Simulation summary

r²SCAN gives Pr4CuS3 (space group No. 139) a bulk modulus of 79 GPa.
r²SCAN gives CrFe3As4 (space group No. 6) a net magnetic moment of 0.00 μB per atom.